P-4m2 InAlP₂ doped with 6.8×10^20 cm^-3 Si on P sites (3.12% substitution) (ordered alloy, periodic dopants in charge state q = 0, undoped lattice parameters from r2SCAN, w/o SOC) was studied in r2SCAN (remark: not checked against measurements; its carriers are neither clearly free nor bound; the valence band edge is ill-defined), where its theoretical mean energy of the minority-spin impurity band in the gap (above the valence band edge) equals 0.30 eV, its theoretical bottom of the minority-spin impurity band in the gap (above the valence band edge) equals 0.15 eV, its theoretical top of the minority-spin impurity band in the gap (above the valence band edge) equals 0.48 eV, its filling of the minority-spin impurity band in the gap equals 3 %, its share on Si of the minority-spin impurity band in the gap equals 18 % and its share on Si's neighbors of the minority-spin impurity band in the gap equals 27 %.